First-principles data

Compound  Space group  Method  Net moment [μB per atom]
orthorhombic Ca1 Ru1 Se5 Si1  P2$_{1}$2$_{1}$2$_{1}$, orthorhombic  r2SCAN  0.00
orthorhombic Au3 Rh1 Sb2  Pbam, orthorhombic  r2SCAN+rVV10  0.00